{"compound": "hexagonal boron nitride", "system": "C_B center, at the measured lattice, charge 0, spin 1/2, about C3v symmetry, nucleus: B with 3 N at 1.44 to 1.45 Å, 4.33 Å from the atom with the most spin, mean of 3 alike", "method": "HSE06", "remark": "in a test radical the isotropic part was over 25% off the all-electron value", "principal ¹¹B hyperfine value (smallest in size) [MHz]": -0.06, "principal ¹¹B hyperfine value (middle in size) [MHz]": 0.76, "principal ¹¹B hyperfine value (largest in size) [MHz]": 1.41, "core-polarization part of the isotropic ¹¹B hyperfine coupling [MHz]": -0.78}
{"compound": "diamond cubic silicon", "space_group": "No. 227", "system": "V_Si-B_Si pair, charge -1, spin 1, about C3v symmetry, nucleus: B with 3 Si at 2.04 Å, part of the defect, 4.16 Å from the atom with the most spin", "method": "HSE06", "remark": "in a test radical the isotropic part was over 25% off the all-electron value", "principal ¹¹B hyperfine value (smallest in size) [MHz]": -0.41, "principal ¹¹B hyperfine value (middle in size) [MHz]": -0.41, "principal ¹¹B hyperfine value (largest in size) [MHz]": -1.33, "core-polarization part of the isotropic ¹¹B hyperfine coupling [MHz]": -0.03}